Compound, Case, Functional, Remark, Result
non-crystalline In–Ga–Zn oxide with [In]:[Ga]:[Zn] = 1:3:2, "O atom (bonded to 2 Ga and 1 Zn at 1.83 to 1.98 Å), quenched sample no. 5, free of defects", HSE06 on r²SCAN geometries, such values missed their lab check; a learned potential made the glass, ¹⁷O quadrupolar coupling constant C_Q 5.39 MHz
polar orthorhombic (Pca21) ZrO2 with Sb on 12.5% of the cation sites and compensating vacancies on 3.12% of the O sites, "stress-free, one quasi-random Zr28Sb4O62 cell, uniform polarization reversal through the tetragonal structure", DFT (r2SCAN), not checked against measurements, E_reversed − E_initial (dopants fixed in place) 25.3 meV per formula unit; P_sp (half the switching charge along c) 33.6 μC/cm²
bare Mo(110) versus amorphous Si3N4 with 4.3 NH2 and 4.3 NH per nm², "initial uptake of MoO2Cl2 after the inhibitor benzenethiol (100 Pa; a full layer wherever it stays), precursor at 10 Pa", transition-state theory on rev-vdW-DF2//r²SCAN+rVV10 (no better than guessing on published processes), "this method missed its lab check on sticking probabilities; first steps on ideal surfaces, not a film's selectivity; one patch of a glass that a learned potential made; the slab has a lower form; this approach missed its lab check on selectivity; uptake on Mo(110) may be too high", decadic logarithm of the uptake rate ratio r(Mo(110))/r(Si3N4) at 550 °C 10.0
amorphous Al2O3 with 7.2 F/nm², "reaction Al* + 3 F* + 2 SiI4(g) → Al vacancy + AlFI2(g) + 2 SiFI3(g) at a top Al atom (originally bonded to 2 O and 2 F), surface area of 1.11 nm² per cell", RPBE//r²SCAN+rVV10, "r2SCAN+rVV10 missed its lab check on which materials etch; one patch of a glass that a learned potential made; the surface is metastable, as it has a lower form", energy change of the overall reaction per etched atom 1.34 eV
surface reaction AlH3Cl(ads) + Rh(CO)2(ads) → RhH(CO)2(ads) + AlH2Cl(ads) on Al/Rh-terminated RhAl(110), -, optB88-vdW//rev-vdW-DF2, this method puts whole depositions too far uphill, ΔE_rxn (species adsorbed separately) 0.03 eV
H2O2 on TiN(111) covered by a full layer of O at the positions the next N atoms would take, "molecular adsorbate, areal density 1.08 nm⁻²", rev-vdW-DF2, "not checked against measurements; an idealized termination; at best metastable, as a reacted form is lower in r2SCAN+rVV10", ΔE_ads (negative means binding) -0.28 eV
"BBB/PtSi(011), Si-terminated, axes b < a < c", -, optB88-vdW//rev-vdW-DF2, the same calculation in rev-vdW-DF2 missed its lab check, formation energy ΔE_f with respect to gaseous BH3 and H2 -0.35 eV
reaction H2* → 2 H* on Mo(110) precovered with 2.3 PhEt per nm², "1.75 nm² cell, PhEt: ethylbenzene", r²SCAN+rVV10//rev-vdW-DF2, the same calculation in rev-vdW-DF2 missed its lab check on clean surfaces' barriers; it may split as it lands, E_a from the adsorbed reactant 0.11 eV
gas-phase reaction GaH3 + H2S → GaH2(SH) + H2, -, transition-state theory on r²SCAN-D4//PBE0-D3(BJ), not checked against measurements; the barrier from the reactants' complex may be much higher, log10 of the pseudo-first-order rate coefficient (s⁻¹) at 200 °C under 100 Pa of the co-reactant 2.6; log10 of the pseudo-first-order rate coefficient (s⁻¹) at 300 °C under 100 Pa of the co-reactant 2.8; log10 of the pseudo-first-order rate coefficient (s⁻¹) at 400 °C under 100 Pa of the co-reactant 3.0
the gas-phase ion-pair formation e⁻ + CuCl(SMe2) → Cu(SMe2)⁺ + Cl⁻ + e⁻, -, B2GP-PLYP-D3(BJ)//ωB97X-D3(BJ), not checked against measurements, thermochemical onset at 0 K 7.08 eV
Ru(NO3)(H2O)5⁺ (aq), "octahedral, singlet, ligand bound by 1 O; ligand, in any protonation state: nitrate", B3LYP-D4/C-PCM with 12 explicit outer waters, -, "avg. d(Ru–O_ligand) 2.088 Å; average Ru–O_w bond distance 2.140 Å; no. of H-bonds donated to outer H₂O 8; hydrogen-bond number N_HB (donor: outer waters, acceptor: solute) 4"
the aqueous equilibrium [WO2(C3H2O4)(OH)(H2O)]⁻ ⇌ [WO2(C3H2O4)(OH)2]²⁻ + H⁺, "ligand, in any protonation state: malonate", DLPNO-CCSD(T)/CBS//B3LYP-D4 plus ωB97M-V/SMD solvation with no outer waters and a literature proton hydration energy, the same calculation in ωB97M-V/SMD missed its lab check; the method's mean absolute error on like measurements is 4.4 log units, acidity constant pK_a at 25 °C 7.1
reaction Al(CH3)2(Cp)* → Al(CH3)(Cp)* + CH3* on Al-terminated θ-CuAl2(001), -, harmonic transition-state theory on RPBE//rev-vdW-DF2, "the reactant is unbound in this method, so this means little", lg(k_fwd/s⁻¹) at 200 °C 13.0; lg(k_fwd/s⁻¹) at 300 °C 13.1; lg(k_fwd/s⁻¹) at 400 °C 13.1
c-BN, "Mg(B) center, charge state -1, free-carrier scattering neglected", HSE06 (partly with r²SCAN force constants) + T-matrix and Boltzmann transport, the same calculation in r2SCAN missed its lab check on dopants that give free carriers; the defect's scattering is probably a little low, "lattice thermal conductivity at 300 K for a defect concentration of 1 × 10¹⁷ cm⁻³ 902 W/(m·K); κ_L at 300 K with 1 × 10¹⁸ defects/cm³ 875 W/(m·K); κ_ph (T = 300 K, n_def = 1 × 10¹⁹ cm⁻³) 730 W/(m·K); lattice heat conductivity for 1 × 10²⁰ defects per cubic centimetre at 300 K 418 W/(m·K); phononic thermal conductivity at 300 K with 1 × 10²¹ defects per cubic centimetre 167 W/(m·K)"
anatase TiO2 supercell of 8 formula units with 1 La substituting for Ti and 1 F for O, "lowest-energy configuration found, relaxed at zero stress, space group Cm, ideal anatase axes a ≤ b, single domain, clamped, 0 K", r²SCAN+rVV10 with PBEsol's Born charges and ε∞, "this method missed its lab check; a very soft mode makes the permittivity uncertain along one axis; functionals give different space groups; the cell is polar, so this may be a frozen ferroelectric's response", lowest principal static dielectric constant 26.1; median eigenvalue of the static permittivity tensor ε_s 35.5; static relative permittivity ε_r (maximum principal value) 177
tantalum at the coincidence-lattice interface between Ru(0001) and the O-terminated (0001) face of α-quartz SiO2, "lowest-energy interstitial site, 1 solute per 0.82 nm², 13:4 surface-cell coincidence, twist 13.9°, SiO2 strain -0.9% and -0.9%", DFT (r2SCAN), "not checked against measurements; an idealized interface, with no sites tried inside the SiO2; an atom of the other material was displaced", "solute binding energy relative to a substitutional site in bulk Ru, negative if bound -2.56 eV"